DFT results

Compound & Symmetry & Case & Functional & Remark & Result \\
\hline
bare TiN(100) slab & - & reaction nPrCOOH → C4H7O2* + H* (by O-H scission, with the H going to the surface's N; nPrCOOH = butanoic acid), 1.16 nm² supercell & optB88-vdW//r²SCAN+rVV10 & r2SCAN+rVV10 missed its lab check on barriers; the saddle may be that of another motion & activation energy E$_{a}$ referenced to the adsorbed state 0.04 eV; transition-state energy relative to the separated reactants -1.23 eV; largest barrier from a minimum on the path itself 0.55 eV \\
AlAs & - & W substituting for Al, charge state +1, 2 unpaired electrons, free-carrier scattering neglected, defect concentration 1 × 10²⁰ cm⁻³ & r²SCAN + T-matrix and Boltzmann transport & this method missed its lab check on dopants that give free carriers; the defect's scattering is probably a little low; leaves out scattering by the defect's spin or reorientation & phonon thermal conductivity degradation (T = 300 K) 70 %; defect-induced thermal resistivity at room temperature 23 m K/kW \\
oxygen-doped wurtzite Al$_{0.75}$Sc$_{0.25}$N (6.25% of the anion sites) with 2.08% compensating cation vacancies & - & (0001) thin film under +3% biaxial strain, one quasirandom Al$_{35}$Sc$_{12}$N$_{45}$O$_{3}$ supercell & r²SCAN+rVV10 & - & mean BEC of Al perpendicular to c 2.62 e; mean Z*$_{∥}$(Al), parallel to c 2.78 e; mean BEC of Sc perpendicular to c 2.98 e; mean Z*$_{∥}$(Sc), parallel to c 3.36 e; mean BEC of N perpendicular to c -2.69 e; mean Z*$_{∥}$(N), parallel to c -2.86 e \\
the reaction WF* → W* + F* on Si-terminated tetragonal WSi2(112) & - & - & rev-vdW-DF2 & this method missed its lab check & activation energy from the adsorbed reactant 1.04 eV \\
molecular O$_{2}$ interstitial defect in amorphous GaZnO (Ga/Zn = 5/1) & - & void-adjacent site where it sits as triplet O$_{2}$ in charge state 0, neither O bonded to a metal & DD-PBE0 & a learned potential made the glass; not checked against measurements, and a related check on crystals missed; one site in one model & effective correlation energy U 0.49 eV \\
single W-for-Ir substitution 2.3 Å under the mixed Al–Ir termination of IrAl(110) & - & - & r²SCAN+rVV10 on rescaled rev-vdW-DF2 geometries & the same calculation in rev-vdW-DF2 missed its lab check on pure metals & substitutional energy of W at the Ir site (μ_W and μ_Ir from the pure solids) 3.15 eV; energy change on moving the impurity to this site from an equivalent site 4.4 Å below the surface -0.12 eV \\
Si$_{2}$N$_{2}$O & Cmc2$_{1}$ & B substituting for Si adjacent to a N vacancy, charge 0, C1 symmetry, atom: the defect's B, with 1 O and 2 N as neighbours & r2SCAN meta-GGA & - & largest principal self-force constant with all other atoms frozen 43.4 eV/Å²; on-site IFC (intermediate axis, other atoms fixed) 35.7 eV/Å²; on-site IFC (softest axis, other atoms fixed) 16.1 eV/Å² \\
gaseous SiBr2I⁻ & - & singlet, anion of: dibromoiodosilyl radical & ωB97X-D3(BJ) & - & distance from central Si to ligand Br 2.350 Å; Si–I interatomic distance 2.579 Å; ∠Br–Si–Br 97 degrees; angle Br-Si-I 97 degrees \\